DFT results

* TaSi2 [#180], free-standing wire, 0.45 nm across and running along [10-10],, 9 atoms per unit cell, composition Ta3Si6: r2SCAN meta-GGA (remark: partly reconstructed from the ideal cut) mean change in bond length on relaxing from the ideal cut 3.2 %, largest distance between nuclei across the wire 3.5 Å
* ZrAl3 [#139], free-standing wire, 0.62 nm across and running along [100],, D0₂₃-type, 7 atoms per period along the axis, Al5Zr2: r2SCAN meta-GGA (remark: magnetic here, unlike the bulk, perhaps spuriously) mean change in bond length on relaxing from the ideal cut -2.6 %, largest distance between nuclei across the wire 4.3 Å
* HfAl3 [#139], free-standing wire, 0.94 nm across and running along [001],, D0_22, 36-atom repeat unit (Al27Hf9): r2SCAN meta-GGA (remark: partly reconstructed from the ideal cut; a lower structure may have been missed) mean change in bond length on relaxing from the ideal cut 5.5 %, largest distance between nuclei across the wire 8.4 Å
* W2N [#141], free-standing wire, 0.59 nm across and running along [001],, 18 atoms per unit cell, composition W12N6: r2SCAN meta-GGA (remark: magnetic here, unlike the bulk, perhaps spuriously) mean change in bond length on relaxing from the ideal cut 0.4 %, largest distance between nuclei across the wire 4.9 Å